Computed values

Within r2SCAN+rVV10, the etch step (*O)3Si(NH2) + H2O(g) → (*O)2Si(NH2)(OH) + *OH (H2O breaking the Si-O back bond) on hydroxylated α-cristobalite SiO2(101) (4.9 OH/nm², single silanols) (supercell cross-section 1.63 nm²) (remark: not checked against measurements) is found to have an adsorption energy E_ads before reaction (negative = exothermic) of -0.60 eV, an E(product) − E(separated reactants) of 0.48 eV and a net energy change from non-interacting reactants to product at the preferred site among those tested of -0.19 eV.

Within r2SCAN+rVV10, the reaction GeCl2(g) → GeCl2* (addition to dangling bonds; the Ge atom bridges the two sites) at two neighbouring atoms of a step's edge (bare Si and bare Si) on stepped silicon (001)-(2×1) surface, nonrebonded SB edge structure, all other surface sites capped by H (periodic surface cell, 4.73 nm²) (remark: not checked against measurements; one of the step's bonds has already formed) is found to have an E_ads before reaction (negative = bound) of -1.35 eV.

The reaction SiHCl(g) → SiHCl* (addition to dangling bonds; the Si atom bridges the two sites) at the two atoms of one dimer (bare Ge and bare Ge) on H-terminated Si(001)-(2×1) except at the reaction site (periodic surface cell, 2.36 nm²) was studied in HSE06-D3(BJ)//r2SCAN+rVV10 (remark: not checked against measurements; one of the step's bonds has already formed), where its E_ads before reaction (negative = bound) equals -2.07 eV.

Within ωB97M-V//r2SCAN+rVV10, the reaction N-H* + SiPh(OMe)3 → N-SiPh(OMe)2* + MeOH (first ligand exchange) on β-Si3N4(0001) substrate with reactive-site densities of 6.0 NH2/nm² and 6.0 NH/nm² (periodic surface cell, 1.50 nm²) (remark: not checked against measurements) is found to have an E_ads before reaction (negative = bound) of -0.80 eV, a reaction energy from separated reactants to separated products of -0.23 eV, a ΔE_rxn from the separated reactants to the separated products, at the most favourable site found of -0.30 eV, a pre-desorption reaction energy, from separated reactants to adsorbed products of -0.67 eV and a ΔE_des of the gaseous product of 0.45 eV.